PBE0-D3(BJ) run on gas-phase reaction BiH3 → BiH2 + H finished: Bi-H internuclear distance to the outgoing ligand in the undissociated reactant = 1.785 Å, Wiberg-Mayer bond order to the leaving group (total) = 0.99, compliance-based force constant of the bond that breaks = 199 N/m, QTAIM charge of the leaving ligand in the reactant = -0.28 e, vertical bond dissociation energy, electronic energy only = 261 kJ mol⁻¹